1. NbCoGa2 in P4/mmm, #123: PBEsol+DMFT largest lasting moment of a d shell in the paramagnet 0.322 μB, largest instantaneous moment of a d shell 1.706 μB, mass enhancement of the quasiparticles 1.505
2. In2Te in P-3m1: MS2 (remark: doubtful: it includes the strain energy of another functional's geometry) energy of formation -0.2 eV/atom; vs experiment: In2Te (phase not stated): formation enthalpy = -19.1 kcal/mol, or -0.276 eV/atom (298 K)
3. In3Al2P2Sb3 in R3m, #160: SevenNet-0+D3(BJ) (machine-learned potential) shear modulus (Hill average) 13.31 GPa, Young's modulus (Hill average) 36.81 GPa, elastic constant C11 72.06 GPa, elastic constant C12 39.24 GPa, elastic constant C13 40.48 GPa, elastic constant C33 89.64 GPa
4. 2H-BaNiO3 in P63/mmc: HSE06 computed smallest direct gap 3.355 eV
5. Ag4SnGe in P1, #1: HSE06 density of states within about 0.4 eV of the Fermi level 0.287 states/eV per atom, energy of mixing from Ag2Sn and Ag2Ge in the C2/m structure -1.211 meV/atom
6. VTa2NbC4 in Pmmm, #47: PBEsol (remark: without LO-TO splitting) top optical phonon 728 cm-1
7. wurtzite indium mononitride in P6_3mc, #186, strained +1.5% in shear between [1-100] and [0001]: LDA lowest optical phonon at the zone centre (negative if imaginary) 85.24 cm⁻¹
8. Y2PtPdP2 in P-6m2, #187: PET-OMat-S (machine-learned potential) shear modulus (Hill average) 46.01 GPa, Young's modulus (Hill average) 122.3 GPa, elastic constant C11 213.1 GPa, elastic constant C12 123.0 GPa, elastic constant C13 77.08 GPa, elastic constant C33 138.3 GPa
9. ZnAlPTe in R3m, #160: PET-OMat-S (machine-learned potential) bulk modulus 60 GPa
10. MgZnS2 in Pmc21: HSE06 energy of formation -1.2 eV/atom
11. Ag3Al in Pmm2, #25, lattice parameters set to Ag3In values: PBEsol (remark: doubtful: the k-mesh, or the interpolation on it, may be too coarse) density of states within about 0.2 eV of the Fermi level 0.310 states/eV per atom
12. Zn2SnSe4 in I-4, #82: r²SCAN energy of formation -0.6 eV/atom